Simulation summary

Au8Pd3 [C2/m] by r2SCAN -> unscreened Drude plasma energy 6.33 eV, minimum Drude plasma frequency over polarization directions 5.87 eV, energy of the lowest plasmon mode 23.86 eV, localized surface plasmon resonance quality factor −ε1/ε2 at 633 nm 0.49, solar-weighted absorptance of an optically thick sample 33 %, visible transmittance T_vis at a film thickness of 10 nm 31 %